| Crystal | Case | Theory | Remark | Lower limit of lg(r_TiN(100)/r_SiO2) at 250 °C | Lower limit of lg(r_TiN(100)/r_SiO2) at 400 °C | Lower limit of lg(r_TiN(100)/r_SiO2) at 550 °C | Upper-bound log10 uptake-rate ratio TiN(100)/SiO2 at 250 °C | Upper-bound log10 uptake-rate ratio TiN(100)/SiO2 at 400 °C | Upper-bound log10 uptake-rate ratio TiN(100)/SiO2 at 550 °C |
|---|---|---|---|---|---|---|---|---|---|
| adsorbate-free TiN(100) paired with non-crystalline SiO2 bearing 4.1 OH per square nanometre | initial uptake of WF6 after the inhibitor butanethiol (100 Pa; a full layer wherever it stays), precursor pressure at the surface 10 Pa | transition-state theory on rev-vdW-DF2//r2SCAN+rVV10 (no better than guessing on published processes) | this method missed its lab check on sticking probabilities; first steps on ideal surfaces, not a film's selectivity; one patch of a glass that a learned potential made; the limits are for a further step that takes 1 s or no time; the slab has a lower form; this approach missed its lab check on selectivity; uptake on TiN(100) may be too high | -15.7 | -13.8 | -13.5 | -14.0 | -10.8 | -8.8 |